Calculated properties

- NbPdPt6 in Fmmm: r2SCAN lightness (L*) 85, CIELAB a* 2, b* 1, CIE 1976 a,b chroma 2
- ZnAl in R-3m: r2SCAN lightness (L*) 91, CIELAB a* -1, b* -5, CIE 1976 a,b chroma 5
- Zr4ON3 in Cmmm: r2SCAN lightness (L*) 92, CIELAB a* -1, b* 6, CIE 1976 a,b chroma 6
- FeCoNiZn in F-43m: r2SCAN lightness (L*) 81, CIELAB a* -4, b* -5, CIE 1976 a,b chroma 7
- Y4CuS2 in Cmcm: r2SCAN lightness (L*) 67, CIELAB a* 1, b* 5, CIE 1976 a,b chroma 5
- HfNi2Zn in Fm-3m: r2SCAN lightness (L*) 76, CIELAB a* -12, b* 15, CIE 1976 a,b chroma 19
- IrPtZnAl in P4mm: r2SCAN lightness (L*) 77, CIELAB a* 2, b* 6, CIE 1976 a,b chroma 6
- Cu5ZnSi in Cmcm: r2SCAN lightness (L*) 84, CIELAB a* -1, b* 4, CIE 1976 a,b chroma 4
- Sr3ScNb2O9 in P-3m1: r2SCAN lightness (L*) 30, CIELAB a* -4, b* -13, CIE 1976 a,b chroma 14
- LaPt3P in I4mm: r2SCAN lightness (L*) 70, CIELAB a* 4, b* -8, CIE 1976 a,b chroma 9
- Sc4Pt5 in P63/mcm: r2SCAN lightness (L*) 79, CIELAB a* 0.00, b* 2, CIE 1976 a,b chroma 2
- Y6Au2Se3S in C2/m: r2SCAN lightness (L*) 68, CIELAB a* 1, b* 12, CIE 1976 a,b chroma 12
- Ca4AgGa3 in Pmm2: r2SCAN lightness (L*) 81, CIELAB a* 3, b* 3, CIE 1976 a,b chroma 4
- La4Te3S in Cmmm: r2SCAN+rVV10 lightness (L*) 49, CIELAB a* 8, b* -3, CIE 1976 a,b chroma 8
- Sc2NiAu in P4/mmm: r2SCAN lightness (L*) 65, CIELAB a* 3, b* 0.00, CIE 1976 a,b chroma 3
- CaPt2AlSn in P4/nmm: r2SCAN lightness (L*) 83, CIELAB a* 1, b* 19, CIE 1976 a,b chroma 19
- Nb7Pt in R-3m: r2SCAN lightness (L*) 84, CIELAB a* 0.00, b* 6, CIE 1976 a,b chroma 6
- Ca5Zn3 in P4/mmm: r2SCAN lightness (L*) 85, CIELAB a* 5, b* 16, CIE 1976 a,b chroma 17
- HfZrZn6 in P-6m2: r2SCAN lightness (L*) 77, CIELAB a* -1, b* 3, CIE 1976 a,b chroma 3
- ScPd7As2 in I4/mmm: r2SCAN lightness (L*) 80, CIELAB a* 3, b* 2, CIE 1976 a,b chroma 4
- Fe2PtCu in Cmmm: r2SCAN lightness (L*) 81, CIELAB a* -1, b* 5, CIE 1976 a,b chroma 5
- YAu2Al5 in Immm: r2SCAN lightness (L*) 83, CIELAB a* -1, b* -2, CIE 1976 a,b chroma 2
- TiWCr2 in Fm-3m: r2SCAN lightness (L*) 80, CIELAB a* -2, b* -2, CIE 1976 a,b chroma 3
- Sr2Cu4AuGe3 in P-4m2: r2SCAN lightness (L*) 80, CIELAB a* 0.00, b* 9, CIE 1976 a,b chroma 9